First-principles data

rhombohedral Au2CuSn3 in R-3c by DFT-PBE -> average volume per atom 22 A^3/atom